r2SCAN with HSE06 band edges run on Lu on BAs(001) (remark: this method failed a lab check: a barrier's change between two contacts on one III–V crystal; this method failed a lab check: a barrier's change between two nitrides or other such compounds on Si or Ge) finished: electron Schottky barrier = 0.937 eV, hole Schottky barrier = 0.824 eV